First-principles data

YSeF (space group P4/nmm), Cl substituting for F, 1 in 16 by DD-RSH-CAM -> calculated widest gap near the Fermi level 2.240 eV, calculated gap between filled and empty levels 2.240 eV